Simulation summary

Task: estimate the a fit to the RPA's screening (on r²SCAN's bands) result for tetragonal ordered Mg0.8Zn0.2O [I4/m].
Answer: inverse range of the dielectric screening 1.47 Å⁻¹

Task: estimate the r²SCAN result for tetragonal Ba3Tm2O5Cl2 [I4/mmm].
Answer: atomic volume 19.7 A^3/atom

Task: estimate the r²SCAN+rVV10 result for cubic AlF3(110) surface.
Answer: specific surface energy 1.21 J/m²

Task: estimate the PBEsol result for GaN: GaN with 1 C, 1 Mg and 1 H added, and 1 Ga and 1 N removed, in charge state −1, structure 5beb82.
Answer: energy relative to the starting structure -0.21 eV

Task: estimate the PET-MAD corrected by r²SCAN, by classical dynamics result for monoclinic CsBa2Pb3F11 [Cm] (element: F, temperature: 800, vacancies: 0).
Answer: log Dtr (or upper bound) for F in the ideal lattice from DFT-corrected MLIP MD at T = 800 K -5.05 cm²/s, log F-ion conductivity (or upper bound) of the defect-free crystal at 800 K -0.11 log₁₀ of S/cm and activation energy of fluorine self-diffusion in the defect-free crystal from molecular dynamics with a DFT-corrected interatomic potential 0.36 eV

Q: What does r²SCAN+rVV10 give for K3WP3 [Pnma]?
A: The theoretical bandgap is 0.52 eV.

Task: estimate the r²SCAN result for hexagonal Ti10Al3Ge3 [P-62m].
Answer: formation energy from the elements -0.53 eV atom⁻¹

Q: What does r²SCAN give for trigonal KBiCo2O6 [P-31m] (spin-unpolarized)?
A: The formation energy from the elements is -1.26 eV atom⁻¹.

Q: What does r²SCAN give for Gd5Pd2Bi [I4/mcm]?
A: The atomic volume is 27.1 A^3/atom.

Q: What does r²SCAN give for Li2CaO2 [Pnma]?
A: The ε∞ (r2SCAN) is 3.31.

Task: estimate the r²SCAN result for the (10-10) surface of ZnAl2Rh2O7 [P63mc].
Answer: specific surface energy 2.18 J/m²

Q: What does HSE06 give for tetragonal TlAl3P2Se2 [I-4m2]?
A: The theoretical bandgap is 2.19 eV.

Task: estimate the r²SCAN result for rhombohedral K2GeTeO6 [R3].
Answer: crystal density 4.37 g/cc, E_hull (compound itself excluded from the hull) -2 meV per atom and atomisation energy per atom 4.14 eV atom⁻¹

Task: estimate the r²SCAN+rVV10 result for tetragonal RbI2 [P4/mmm].
Answer: atomic volume 47.4 A^3/atom

Task: estimate the r²SCAN result for hydrogen at an interstitial site in cubic GdMg3 [Fm-3m].
Answer: interstitial hydrogen binding energy 0.15 eV, change in cell volume induced by one extra hydrogen atom 1.1 Å^3 and Δμ_tot of the cell upon incorporation of a single H atom 0.00 Bohr magnetons

Q: What does r²SCAN give for orthorhombic CaPtGe [Pnma]?
A: The magnetization M is 0.00 μB per atom.